| Crystal | Case | Functional | Remark | Reaction threshold energy from thermochemistry at 0 K [eV] |
|---|---|---|---|---|
| gas-phase dissociative electron attachment e⁻ + ZnMe2(SMe2) → ZnMe(SMe2) + CH3⁻ | - | ωB97M-V//ωB97X-D3(BJ) | not checked against measurements | 3.15 |
| dissociative electron attachment to gas-phase WCl5 yielding WCl4⁻ + Cl | - | PBE0-D3(BJ)//ωB97X-D3(BJ) | not checked against measurements | 0.66 |
| dissociative electron attachment to gas-phase NbOBr yielding NbO⁻ + Br | - | r2SCAN-D4//ωB97X-D3(BJ) | not checked against measurements | 3.05 |
| gas-phase dissociative ionization e⁻ + SH(OEt) → S(OEt) + H⁺ + 2 e⁻ | - | r2SCAN-D4//ωB97X-D3(BJ) | not checked against measurements | 16.74 |
| gas-phase dissociative electron attachment e⁻ + TiCpH3 → TiH3⁻ + Cp | - | r2SCAN-D4//ωB97X-D3(BJ) | not checked against measurements | 2.84 |
| F⁺ fragment ion production via e⁻ + ReOF → ReO + F⁺ + 2e⁻ in the gas phase | - | r2SCAN-D4//ωB97X-D3(BJ) | not checked against measurements; a ground state's spin is unsure; lacks the spin-orbit correction | 23.65 |
| the gas-phase dissociative ionization e⁻ + BeMe → Be⁺ + CH3 + 2 e⁻ | - | B2GP-PLYP-D3(BJ)//ωB97X-D3(BJ) | not checked against measurements | 11.20 |
| gas-phase dissociative electron attachment e⁻ + GeEtCl2 → GeEtCl + Cl⁻ | - | B2GP-PLYP-D3(BJ)//ωB97X-D3(BJ) | not checked against measurements | -0.83 |
| gas-phase dissociative electron attachment e⁻ + RuMeF3 → RuF3 + CH3⁻ | - | CCSD(T)//ωB97X-D3(BJ) | not checked against measurements; a ground state's spin is unsure | 2.04 |
| dissociative electron attachment to gas-phase SiF2(NH2) yielding SiF(NH2)⁻ + F | - | PBE0-D3(BJ)//ωB97X-D3(BJ) | not checked against measurements | 4.72 |
| dissociative electron attachment to gas-phase InF(NH2)2 yielding In(NH2)2⁻ + F | - | B2GP-PLYP-D3(BJ)//ωB97X-D3(BJ) | not checked against measurements | 3.03 |
| gas-phase dissociative electron attachment e⁻ + IrMeF → IrF + CH3⁻ | - | r2SCAN-D4//ωB97X-D3(BJ) | not checked against measurements; includes a large, rough spin-orbit shift; a ground state's spin is unsure | 2.91 |
| gas-phase ion-pair formation e⁻ + ZrCl3(SMe) → ZrCl3⁺ + SMe⁻ + e⁻ | - | CCSD(T)//ωB97X-D3(BJ) | not checked against measurements | 9.68 |
| Cl⁺ fragment ion production via e⁻ + MoFCl2 → MoFCl + Cl⁺ + 2e⁻ in the gas phase | - | PBE0-D3(BJ)//ωB97X-D3(BJ) | not checked against measurements | 17.02 |
| gas-phase electron-impact dissociative ionization e + Ru(C2H4)(CO) → Ru(C2H4)⁺ + CO + 2e | - | PBE0-D3(BJ)//ωB97X-D3(BJ) | not checked against measurements; a ground state's spin is unsure | 8.84 |
| dissociative electron attachment to gas-phase C2F3Cl yielding C2F3⁻ + Cl | parent molecule: chlorotrifluoroethylene | PBE0-D3(BJ)//ωB97X-D3(BJ) | not checked against measurements | 2.01 |
| F⁻ + SFCl⁺ ion-pair channel of gas-phase SF2Cl under electron impact | - | B2GP-PLYP-D3(BJ)//ωB97X-D3(BJ) | not checked against measurements | 8.33 |
| H⁻ + TaO⁺ ion-pair channel of gas-phase Ta(O)H under electron impact | - | ωB97M-V//ωB97X-D3(BJ) | not checked against measurements; a ground state's spin is unsure | 9.76 |
| gas-phase dissociative electron attachment e⁻ + GaMe2(dmae) → GaMe2 + dmae⁻ | dmae: 2-dimethylaminoethoxo | PBE0-D3(BJ)//ωB97X-D3(BJ) | not checked against measurements | 2.87 |
| dissociative electron attachment to gas-phase InHF yielding H⁻ and InF | - | CCSD(T)//ωB97X-D3(BJ) | not checked against measurements | -0.09 |
| gas-phase dissociative ionization e⁻ + n-C5H12 → CH3CHCH2CH2CH3⁺ + H + 2 e⁻ | parent molecule: pentane | ωB97M-V//ωB97X-D3(BJ) | - | 11.12 |
| gas-phase ion-pair formation e⁻ + GaBr3(SMe2) → GaBr3⁻ + Me2S⁺ + e⁻ | - | B2GP-PLYP-D3(BJ)//ωB97X-D3(BJ) | not checked against measurements | 7.73 |
| electron-attachment-induced NH2 loss from gas-phase AlH(NH2) giving AlH⁻ | - | r2SCAN-D4//ωB97X-D3(BJ) | not checked against measurements | 2.83 |
| the gas-phase dissociative electron attachment e⁻ + GeCl → Ge + Cl⁻ | - | PBE0-D3(BJ)//ωB97X-D3(BJ) | not checked against measurements; an atom's spin-orbit lowering may be too small | 0.57 |
| gas-phase dissociative electron attachment e⁻ + GeH(OMe)3 → Ge(OMe)3⁻ + H | - | ωB97M-V//ωB97X-D3(BJ) | not checked against measurements | 0.85 |
| gas-phase ion-pair formation e⁻ + ScCl3(SMe2) → ScCl2(SMe2)⁺ + Cl⁻ + e⁻ | - | r2SCAN-D4//ωB97X-D3(BJ) | not checked against measurements | 7.73 |
| O2CH⁻ formation from gaseous TaCl4(O2CH) by electron-induced ion-pair dissociation, leaving TaCl4⁺ | - | PBE0-D3(BJ)//ωB97X-D3(BJ) | not checked against measurements | 7.86 |
| gas-phase dissociative electron attachment e⁻ + InMe2Ph → InMe2 + Ph⁻ | - | PBE0-D3(BJ)//ωB97X-D3(BJ) | not checked against measurements | 2.14 |
| the gas-phase dissociative ionization e⁻ + ZrOCl2 → ZrCl2 + O⁺ + 2 e⁻ | - | ωB97M-V//ωB97X-D3(BJ) | not checked against measurements | 21.33 |
| the gas-phase ion-pair formation e⁻ + P(OMe) → P⁻ + OCH3⁺ (rearranged) + e⁻ | - | CCSD(T)//ωB97X-D3(BJ) | not checked against measurements | 9.66 |
| gas-phase dissociative electron attachment e⁻ + BH2(NMe2) → BH2 + NMe2⁻ | - | CCSD(T)//ωB97X-D3(BJ) | not checked against measurements | 5.17 |
| the gas-phase dissociative electron attachment e⁻ + AlCl2(OSiMe3) → AlCl2 + OSiMe3⁻ | - | B2GP-PLYP-D3(BJ)//ωB97X-D3(BJ) | not checked against measurements | 2.82 |